DFT results

crystal	space group	case	method	D(E) averaged from about 0.4 eV below to about 0.4 eV above E_F [states/eV per atom]
Au3CuSn4	P-3m1	neutral gold-site vacancy (V_Au) (site 2 of 4), 48-atom supercell	DFT-PBEsol	0.361